Calculated properties

Compound; Symmetry; Theory; Intrinsic resistivity at 300 K [μΩ·cm]
LiPt2Al; I4/mmm; DFT-PBEsol; 2.7